{"formula": "10H-zinc sulphide", "case": "+1.6% biaxial strain parallel to (10-10)", "measured": "unstrained ZnS (phase not stated): band gap 3.54 eV (bulk)", "xc": "DFT (LDA)", "calculated band-gap energy [eV]": 1.80}
{"formula": "K1 La1 O6 Sn2", "sg": "P4/mmm", "case": "+3% (001) biaxial strain, out-of-plane dimension fixed", "xc": "HSE06@PBE", "calculated band-gap energy [eV]": 2.42}